Simulation summary

Crystal & System & Functional & Remark & Result \\
\hline
gas-phase ligand exchange Ir(acac)(CO)2 + AlI3 → IrI(CO)2 + Al(acac)I2 & acac: acetylacetonate & PBE0-D3(BJ)//ωB97X-D3(BJ) & not checked against measurements; one step's saddle wasn't found in DFT & singlet TS enthalpy at 298 K with respect to the isolated reactants (step 1 of 2) -84.8 kJ mol⁻¹ \\
pristine Mo(110) & inhibitor layer of imidazole (bound by imidazole → C3H3N2* + ½ H2), cell footprint 1.54 nm² & r2SCAN+rVV10 & this method missed its lab check on layers' densities and losses & reaction energy per added molecule from 0 to 0.7 per nm² -2.53 eV; reaction energy per added molecule from 0.7 to 1.3 per nm² -2.41 eV; reaction energy per added molecule from 1.3 to 2 per nm² -2.35 eV; reaction energy per added molecule from 2 to 2.6 per nm² -2.25 eV; reaction energy per added molecule from 2.6 to 3.3 per nm² -2.01 eV; reaction energy per added molecule from 3.3 to 3.9 per nm² -2.02 eV \\
gas-phase reaction Hf(NHiPr)(NMe2)3 → Hf(NMe2)3 + NHiPr & - & a collision-limit estimate on ωB97M-V//PBE0-D3(BJ) & not checked against measurements & log10 of the upper limit to the high-pressure-limit rate constant (s⁻¹) at 200 °C -26.9; log10 of the upper limit to the high-pressure-limit rate constant (s⁻¹) at 300 °C -18.7; log10 of the upper limit to the high-pressure-limit rate constant (s⁻¹) at 400 °C -12.9 \\
SF₃ + Cl⁺ + 2e⁻ channel in the electron ionization of gas-phase SF₃Cl & - & B2GP-PLYP-D3(BJ)//ωB97X-D3(BJ) & not checked against measurements & thermodynamic energy threshold E_thr at 0 K 15.13 eV \\
metathesis reaction TiF₄ + SiH(CH₃)₃ → TiHF₃ + SiF(CH₃)₃ in the gas phase & - & PBE0-D3(BJ)//ωB97X-D3(BJ) & not checked against measurements & activation enthalpy at 298 K relative to the separated reactants on the singlet surface 85.3 kJ mol⁻¹ \\
Si₂H₃⁺ formation from gas-phase Si₂H₄ (e⁻ + Si₂H₄ → Si₂H₃⁺ + H + 2e⁻) & parent molecule: disilene & CCSD(T)//ωB97X-D3(BJ) & not checked against measurements & thermodynamic energy threshold E_thr at 0 K 10.90 eV \\
amorphous SiO₂ with 4.1 Si-CH₃ groups/nm² & S atom (in a molecule with no bond to the surface; bonded to 3 O and C) of intact adsorbed MeSO3H, 0.69 nm⁻² coverage & r2SCAN+rVV10 & one small patch, and a learned potential made the glass & minimum S–O bond length 1.43 Å; largest bonded S–O distance 1.58 Å; interatomic distance between bonded S and C atoms 1.77 Å; height h above the top non-H atom of the adsorbate-free slab -1.0 Å \\
H at the Σ7 (321)[-111] symmetric tilt grain boundary in fcc Cu & interstitial, 4.18 solute atoms per nm² & DFT (r2SCAN) & - & min. H-Cu interatomic distance, d_min 1.69 Å; hydrogen solute charge by Bader partitioning -0.28 e; Δδ_n (normal expansion, relative to clean GB) 0.06 Å \\
I* on Si-terminated HfSi(210) (lattice constants b < c < a) & - & detailed balance with unit sticking on r2SCAN+rVV10//rev-vdW-DF2 & the same calculation in rev-vdW-DF2 missed its lab check on binding energies & log10 of the desorption rate constant in s⁻¹ at 200 °C -17.4; log10 of the desorption rate constant in s⁻¹ at 300 °C -12.0; log10 of the desorption rate constant in s⁻¹ at 400 °C -8.1 \\
polar orthorhombic (Pca21) ZrO2 with Sr on 3.12% of the cation sites and compensating vacancies on 1.56% of the O sites & (001) film at +2% biaxial strain, one quasi-random Zr31SrO63 cell, lowest unconstrained path found for polarization reversal in 32 formula units & HSE06 on r2SCAN+rVV10 geometries & not checked against measurements; the path passes a structure below both polar states; its saddle is one of uniform reversal & polarization switching barrier 9.0 meV per formula unit \\
interstitial O₂ molecule in amorphous In-Ga-Zn oxide (In:Ga:Zn = 10:1:1) & at a void-edge site hosting molecular O₂ (S = 1) at q = 0, neither O coordinated to a metal, E_F = E_C, O₂ gas reference & HISS & a learned potential made the glass; not checked against measurements, and a related check on crystals missed; without dispersion; one site in one model & formation energy in charge state 0 0.86 eV; formation energy in charge state -1 0.06 eV \\
amorphous In-Ga-Zn oxide (In:Ga:Zn = 1:3:6) & O atom (bonded to 1 Ga and 2 Zn at 1.80 to 1.88 Å), defect-free, quenched sample 3 & DFT (r2SCAN) & such values missed their lab check; a learned potential made the glass & ¹⁷O NMR quadrupolar coupling parameter C_Q 4.98 MHz; quadrupolar asymmetry parameter η_Q 0.53 \\
gas-phase dissociative ionization e⁻ + WCp → W⁺ + Cp + 2 e⁻ & - & ωB97M-V//ωB97X-D3(BJ) & not checked against measurements; a ground state's spin is unsure; a structure keeps a stray imaginary mode & thermodynamic energy threshold E_thr at 0 K 10.95 eV \\
a-InGaZnO₄ obtained at a quenching rate of 270 K ps⁻¹ & O atom (bonded to 1 In, 2 Ga and 1 Zn; 2.62 Å from the defect) at an O vacancy holding one H (charge +1; as H on metal; the missing O was bonded to 2 In and 1 Ga; nearest metals Ga at 1.9 Å, In at 2.3 Å, In at 2.6 Å, Zn at 2.8 Å and In at 3.1 Å) & DFT (r2SCAN) & such values missed their lab check; a learned potential made the glass & ¹⁷O NMR quadrupolar coupling parameter C_Q 3.05 MHz; quadrupolar asymmetry parameter η_Q 0.51 \\
Si-H scission by HF₂⁻ (aq., Si(OSiH₃)₂(SiH₃)-H cluster for native Si oxide) & associative attack at 1 molar etchant, with 3 more water molecules included explicitly & ωB97M-V/SMD//B3LYP-D4 & this method missed its lab check; a lower path may exist & gas-phase ΔE_el part of the activation Gibbs energy at 25 °C 9.9 kJ mol⁻¹; continuum solvation contribution to the Gibbs energy of activation at 25 °C 26.1 kJ mol⁻¹; ZPE contribution to ΔG‡ at 25 °C 7.5 kJ mol⁻¹; ΔH‡_thermal (25 °C, excl. ZPE) 4.0 kJ mol⁻¹; -TΔS term in the Gibbs free energy barrier at 25 °C 47.1 kJ mol⁻¹ \\
gas-phase reaction MoHF4 → MoF3 + HF & - & ωB97M(2)//PBE0-D3(BJ) & not checked against measurements & ΔrH(298 K) 58.6 kJ mol⁻¹ \\
amorphous In-Ga-Zn oxide (In:Ga:Zn = 4:2:3) & Zn atom (bonded to 4 O at 1.91 to 2.13 Å), defect-free, quenched sample 2 & HSE06 on r2SCAN geometries & such values missed their lab check; a learned potential made the glass & nuclear quadrupole coupling constant C_Q of ⁶⁷Zn 32.5 MHz \\
O in-diffusion at Si-terminated NiSi₂(111) & from the most stable adsorbed state of O to its most stable absorbed state at depth ≤ 2.58 Å, at 2.0 atoms/nm² & r2SCAN+rVV10 + harmonic transition-state theory on rescaled rev-vdW-DF2 geometries and vibrations & not checked against measurements & log₁₀ rate constant (s⁻¹) at 200 °C -9.5; log₁₀ rate constant (s⁻¹) at 300 °C -5.6; log₁₀ rate constant (s⁻¹) at 400 °C -2.9 \\
polar o-HfO₂ with 9.38% of the cations replaced by Mn and 4.69% of the O sites left vacant as compensation & 0 GPa, Hf₂₉Mn₃O₆₁ quasirandom supercell, single configuration & DFT (PBEsol) & not checked against measurements; the polar phase is strongly distorted; uncertain, as one strain is very soft & bulk modulus K (VRH) 190 GPa; modulus of rigidity (Hill average) 70 GPa \\
hexagonal La₂O₃ & V_O defect, O site with La coordination number 4 and average bond distance 2.39 Å, supercell moment 0 μB for charge +2, 1 μB for charge +1, metastable atomic arrangement for charge +1 & DD-r2SCAN & the host also self-traps holes; such barriers missed their lab check, and real ones can be far lower & Marcus barrier for hole capture in charge state +1 2.02 eV \\
SiH4 adsorbed on bare monoclinic ZrO2(-111) & coverage 0.75 per nm², intact & rev-vdW-DF2//r2SCAN+rVV10 & not checked against measurements; at best metastable, as a reacted form is lower in r2SCAN+rVV10 & adsorption energy, defined as E(adsorbate/surface) − E(surface) − E(free adsorbate) -0.44 eV \\
ZB AsGa & V_Ga-B_Ga associate, charge -3, Cs symmetry, local vibrational mode: the 3rd highest of 3 & DFT (r2SCAN) & - & harmonic frequency 449 1/cm; harmonic mode frequency ω (64-site supercell, Brillouin zone sampled at one point) 440 1/cm; harmonic vibrational frequency with the defect's ¹¹B replaced by ¹⁰B 470 1/cm \\
hydroxylated monoclinic HfO2(-111), with 2.3 terminal OH and 2.3 bridging OH per nm² & C atom (bonded to 3 H and C; 1.9 Å above the adsorbate-free surface's top heavy atom) of intact adsorbed ZnEt2, coverage 0.76 per nm² & HSE06 ΔSCF on r2SCAN+rVV10 geometries & its lab check passed, but had no case like this & E_B(C 1s) (adsorbate-free surface E_vac = 0, calibrated to one experimental line) 289.19 eV \\
free-standing wz-AlN(101̄0) (bulk space group P6_3mc, thickness of 6 cation layers) & 2×1 surface unit cell, area 31 Å², H₂O adsorbed on both sides, 3 on each & r2SCAN+rVV10 & not checked against measurements & mean metal–ligand bond distance ⟨d⟩ in metal layer 1 numbered from the surface and averaged over the two faces 1.841 Å; mean metal–ligand bond distance ⟨d⟩ in metal layer 2 numbered from the surface and averaged over the two faces 1.890 Å; mean metal–ligand bond distance ⟨d⟩ in metal layer 3 numbered from the surface and averaged over the two faces 1.888 Å \\